Computed values

* Bi2PV3C6, sheet: PBEsol (remark: doubtful: the cell and its end members may not have kept one structure) energy of mixing from BiVC2 and PVC2 as such sheets -69.53 meV/atom